Calculated properties

Ta3Zr3CN2 in P3m1, #156 by PBEsol => density of states within about 0.2 eV of the Fermi level 0.615 states/eV per atom, elastic constant C11 398.9 GPa, elastic constant C12 123.4 GPa, elastic constant C13 117.1 GPa, elastic constant C33 420.6 GPa, elastic constant C44 32.97 GPa
LuScIn in P4/nmm by AM05 => density of states within about 0.2 eV of the Fermi level 1.237 states/eV per atom
Nb2WAl in Fm-3m, #225 by PBEsol => density of states within about 0.2 eV of the Fermi level 1.082 states/eV per atom, mean Fermi velocity 2.827 10⁵ m/s, Drude plasma energy (mean over directions) 4.592 eV, resistivity times mean free path, ρλ (mean over directions) 8.251 10⁻¹⁶ Ω m²
Fe4Ni5 in I4/mmm, #139 by v2-sregTM => density of states within about 0.2 eV of the Fermi level 0.950 states/eV per atom, spin polarisation near the Fermi level -69.28 %, largest spin moment on one atom 2.779 μB
hcp Ag in P63/mmc, +2% biaxial strain in the (11-20) plane, other dimensions held by PBEsol => density of states within about 0.2 eV of the Fermi level 0.285 states/eV per atom, mean Fermi velocity 13.40 10⁵ m/s, energy relative to the unstrained cell 10.35 meV/atom, mean in-plane stress, positive in tension 4.737 GPa
ZrAlSe in P4/nmm, #129 by SCAN+rVV10 => density of states within about 0.2 eV of the Fermi level 0.454 states/eV per atom
Pt3Rh in Cmmm, #65 by PBEsol => density of states within about 0.2 eV of the Fermi level 1.814 states/eV per atom, mean Fermi velocity 3.417 10⁵ m/s, Drude plasma energy (mean over directions) 7.953 eV, resistivity times mean free path, ρλ (mean over directions) 3.635 10⁻¹⁶ Ω m²
Sr4ZnIn in P4/mmm, #123 by mBEEF => density of states within about 0.2 eV of the Fermi level 0.790 states/eV per atom